{"formula": "HfSb2", "sg": "I4/mcm", "case": "(101) surface, 6.8 Å film", "xc": "DFT-r2SCAN", "mean distance to the nearest neighbour [Å]": 2.837, "distance between the film's outermost nuclei [Å]": 5.700, "shortest distance between two atoms [Å]": 2.795}
{"formula": "Co3Pt3Ni", "sg": "R3m", "case": "(11-20) surface, 4.0 Å film", "xc": "DFT-PBEsol", "mean distance to the nearest neighbour [Å]": 2.409, "distance between the film's outermost nuclei [Å]": 2.672, "shortest distance between two atoms [Å]": 2.171}
{"formula": "AlCuCoIr", "case": "(110) slab, t ≈ 8 Å, outermost Al atoms replaced with Ni", "xc": "DFT-PBEsol", "mean distance to the nearest neighbour [Å]": 2.446, "height between the outermost atoms [Å]": 6.891, "distance from a replaced site to the nearest atom of the rest of the film [Å]": 2.324}
{"formula": "Cd2Hg2STe3", "sg": "Cm", "case": "(010) surface, 11.2 Å film", "xc": "DFT-r2SCAN", "mean distance to the nearest neighbour [Å]": 2.665, "distance between the film's outermost nuclei [Å]": 9.692, "shortest distance between two atoms [Å]": 2.475}
{"formula": "Nb5W4Mo", "sg": "P4/mmm", "case": "(110) surface, 6.8 Å film", "xc": "DFT-r2SCAN", "mean distance to the nearest neighbour [Å]": 2.753, "distance between the film's outermost nuclei [Å]": 4.559, "shortest distance between two atoms [Å]": 2.716}
{"formula": "ZrCu₂S₃(001)", "sg": "C2/m, monoclinic", "case": "slab thickness = 12.8 Å", "xc": "DFT-HSE06", "mean distance to the nearest neighbour [Å]": 2.324, "distance between the film's outermost nuclei [Å]": 11.81, "shortest distance between two atoms [Å]": 2.254}
{"formula": "Au3SbBi2", "sg": "Cmcm", "case": "(100) surface, 20.4 Å film", "xc": "DFT-r2SCAN", "mean distance to the nearest neighbour [Å]": 2.857, "distance between the film's outermost nuclei [Å]": 18.28, "shortest distance between two atoms [Å]": 2.796}
{"formula": "AgAuCa₄N₂(010)", "sg": "Amm2, orthorhombic", "case": "slab thickness = 5.3 Å", "xc": "DFT-r2SCAN", "mean distance to the nearest neighbour [Å]": 2.423, "distance between the film's outermost nuclei [Å]": 3.847, "shortest distance between two atoms [Å]": 2.202}
{"formula": "Mn₂CrC(110)", "sg": "Cmcm, orthorhombic", "case": "slab thickness = 7.6 Å", "xc": "DFT-PBEsol", "remark": "doubtful", "mean distance to the nearest neighbour [Å]": 2.017, "distance between the film's outermost nuclei [Å]": 7.238, "shortest distance between two atoms [Å]": 1.966}
{"formula": "Zn₆Zr₂Sc", "case": "(10-10) slab, film thickness ca. 13 Å, Miller–Bravais indices {11-20} in the hexagonal parent, In substitution at the outermost Zn positions", "xc": "DFT-PBEsol", "mean distance to the nearest neighbour [Å]": 2.650, "height between the outermost atoms [Å]": 11.78, "distance from a replaced site to the nearest atom of the rest of the film [Å]": 2.899}
{"formula": "Ta₁₀Ge₇(10-10)", "sg": "P-31m, trigonal", "case": "slab thickness = 13.4 Å", "xc": "DFT-r2SCAN", "mean distance to the nearest neighbour [Å]": 2.623, "distance between the film's outermost nuclei [Å]": 12.17, "shortest distance between two atoms [Å]": 2.535}
{"formula": "Pt3Ag", "sg": "R-3m", "case": "(11-20) surface, 5.5 Å film", "xc": "DFT-r2SCAN", "mean distance to the nearest neighbour [Å]": 2.653, "distance between the film's outermost nuclei [Å]": 4.340, "shortest distance between two atoms [Å]": 2.529}
{"formula": "ReMoSe₄", "sg": "Cm, monoclinic", "case": "atomically thin sheet, number of layers: 2", "xc": "r2SCAN+D3(BJ)", "mean distance to the nearest neighbour [Å]": 2.504, "height between the outermost atoms [Å]": 10.03, "mean spacing of the layers [Å]": 6.529}
{"formula": "WVS4", "sg": "Pmma", "case": "sheet, 1 layer", "xc": "r2SCAN+D3(BJ)", "mean distance to the nearest neighbour [Å]": 2.362, "height between the outermost atoms [Å]": 3.023, "lattice constant a [Å]": 3.174, "lattice constant b [Å]": 5.513}
{"formula": "VHfO₄(001)", "sg": "P2₁/c, monoclinic", "case": "slab thickness = 14.6 Å", "xc": "DFT-r2SCAN", "mean distance to the nearest neighbour [Å]": 1.895, "distance between the film's outermost nuclei [Å]": 14.41, "shortest distance between two atoms [Å]": 1.692}
{"formula": "lead hafnium oxide(10-11)", "sg": "R-3, rhombohedral", "case": "slab thickness = 13.9 Å", "xc": "DFT-r2SCAN", "mean distance to the nearest neighbour [Å]": 2.064, "distance between the film's outermost nuclei [Å]": 13.12, "shortest distance between two atoms [Å]": 1.955}
{"formula": "In₂PSb(010)", "sg": "P2₁/m, monoclinic", "case": "slab thickness = 11.0 Å", "xc": "DFT-r2SCAN", "mean distance to the nearest neighbour [Å]": 2.773, "distance between the film's outermost nuclei [Å]": 8.919, "shortest distance between two atoms [Å]": 2.617}
{"formula": "Ta2MoPd", "sg": "P4/mmm", "case": "(110) surface, 9.1 Å film", "xc": "DFT-r2SCAN", "mean distance to the nearest neighbour [Å]": 2.655, "distance between the film's outermost nuclei [Å]": 6.745, "shortest distance between two atoms [Å]": 2.623}
{"formula": "Ta5W4Ru", "case": "(110) film, about 9 Å thick, with Ni for the outermost Ru", "xc": "DFT-PBEsol", "mean distance to the nearest neighbour [Å]": 2.672, "height between the outermost atoms [Å]": 6.741, "distance from a replaced site to the nearest atom of the rest of the film [Å]": 2.515}
{"formula": "LaGa6", "sg": "P4/nbm", "case": "(101) surface, 9.4 Å film", "xc": "DFT-PBEsol", "mean distance to the nearest neighbour [Å]": 2.568, "distance between the film's outermost nuclei [Å]": 9.026, "shortest distance between two atoms [Å]": 2.439}
{"formula": "EuHfS3", "sg": "Pnma", "case": "(001) surface, 12.9 Å film", "xc": "DFT-PBEsol", "mean distance to the nearest neighbour [Å]": 2.513, "distance between the film's outermost nuclei [Å]": 12.01, "shortest distance between two atoms [Å]": 2.358}
{"formula": "Ca5MgS6", "sg": "C2/m", "case": "(010) surface, 11.8 Å film", "xc": "DFT-HSE06", "mean distance to the nearest neighbour [Å]": 2.694, "distance between the film's outermost nuclei [Å]": 9.882, "shortest distance between two atoms [Å]": 2.552}
{"formula": "RhScAs(001)", "sg": "Pnma, orthorhombic", "case": "slab thickness = 7.5 Å", "xc": "DFT-r2SCAN", "mean distance to the nearest neighbour [Å]": 2.553, "distance between the film's outermost nuclei [Å]": 6.197, "shortest distance between two atoms [Å]": 2.403}
{"formula": "AlGaSe₃(11-20)", "sg": "R3c, rhombohedral", "case": "slab thickness = 6.4 Å", "xc": "DFT-PBEsol", "mean distance to the nearest neighbour [Å]": 2.436, "distance between the film's outermost nuclei [Å]": 5.534, "shortest distance between two atoms [Å]": 2.407}
{"formula": "Rb2Te5", "sg": "C2/m", "case": "(001) surface, 15.3 Å film", "xc": "DFT-HSE06", "mean distance to the nearest neighbour [Å]": 3.079, "distance between the film's outermost nuclei [Å]": 13.44, "shortest distance between two atoms [Å]": 2.787}
{"formula": "NiZrGe(001)", "sg": "Pnma, orthorhombic", "case": "slab thickness = 7.3 Å", "xc": "DFT-r2SCAN", "mean distance to the nearest neighbour [Å]": 2.490, "distance between the film's outermost nuclei [Å]": 6.053, "shortest distance between two atoms [Å]": 2.328}
{"formula": "InCu3O2", "sg": "Cmce", "case": "(010) surface, 11.0 Å film", "xc": "DFT-r2SCAN", "mean distance to the nearest neighbour [Å]": 1.914, "distance between the film's outermost nuclei [Å]": 9.796, "shortest distance between two atoms [Å]": 1.797}
{"formula": "NaBTiO4", "sg": "I-4", "case": "(100) surface, 7.4 Å film", "xc": "DFT-r2SCAN", "mean distance to the nearest neighbour [Å]": 1.624, "distance between the film's outermost nuclei [Å]": 6.787, "shortest distance between two atoms [Å]": 1.321}
{"formula": "Mg4In3Ga2", "case": "(110) film, about 8 Å thick (on the ordered crystal's own axes), with Cd for the outermost In", "xc": "DFT-PBEsol", "mean distance to the nearest neighbour [Å]": 2.798, "height between the outermost atoms [Å]": 6.070, "distance from a replaced site to the nearest atom of the rest of the film [Å]": 2.739}
{"formula": "BeSr₃N₂O(110)", "sg": "P4/mmm, tetragonal", "case": "slab thickness = 13.2 Å", "xc": "DFT-HSE06", "mean distance to the nearest neighbour [Å]": 2.070, "distance between the film's outermost nuclei [Å]": 10.84, "shortest distance between two atoms [Å]": 1.535}
{"formula": "Au3Cu", "sg": "I4/mmm", "case": "(100) surface, 7.9 Å film", "xc": "DFT-r2SCAN", "mean distance to the nearest neighbour [Å]": 2.749, "distance between the film's outermost nuclei [Å]": 6.007, "shortest distance between two atoms [Å]": 2.679}
{"formula": "Fr2WBr6", "case": "(111) film, about 12 Å thick (on the ordered crystal's own axes), with I for the outermost Br", "xc": "DFT-PBEsol", "mean distance to the nearest neighbour [Å]": 2.855, "height between the outermost atoms [Å]": 9.540, "distance from a replaced site to the nearest atom of the rest of the film [Å]": 2.698}